First-principles data

A Si atom (bonded to H and 3 C) of intact adsorbed SiHMe3 on bare a-InGaZnO4 surface (coverage 0.86 per nm²) was studied in PBEsol ΔSCF on r²SCAN+rVV10 geometries (remark: its lab check passed, but had no case like this; one small patch, and a learned potential made the glass; at best metastable, as a reacted form is lower), where its core-level Si 2p3/2 binding energy (from the vacuum level of the adsorbate-free surface, calibrated to one measured line) equals 106.52 eV.

a 2-atom Ni cluster on monolayer 1T-SnS2 (lowest form found, including any reaction with the surface) was studied in r²SCAN+rVV10 (remark: an atom lies within the surface; it reacts with the surface, and a lower structure may well be missing), where its shortest Ni-Ni distance within the cluster equals 2.46 Å, its shortest distance to a surface S atom equals 2.11 Å, its net Bader charge on the cluster equals 0.49 e, its net Hirshfeld spin moment on the cluster equals 0.0 μB and its adhesion energy against the free cluster frozen in this shape (positive if bound) equals 6.60 eV.

the gas-phase dissociative electron attachment e⁻ + Zr(OMe)4(CO) → Zr(OMe)3(CO) + OCH3⁻ was studied in ωB97M-V//ωB97X-D3(BJ) (remark: not checked against measurements), where its thermochemical threshold energy at 0 K equals 2.97 eV.

a random fcc Cu0.75Ni0.25 alloy was studied in r²SCAN (remark: this method probably overstates the magnetism), where its mean Bader charge of Ni equals -0.06 e and its mean Bader charge of Cu equals 0.02 e.